Calculated properties

Task: estimate the LAK on r²SCAN geometries result for an In atom (bonded to 5 O at 2.05 to 2.23 Å) in InGaZnO4 (amorphous, low density, 5.24 g/cm³) (pristine, quenched model 2) (remark: such values missed their lab check, which had only other elements; a learned potential made the glass).
Answer: quadrupole coupling C_Q of ¹¹⁵In 239 MHz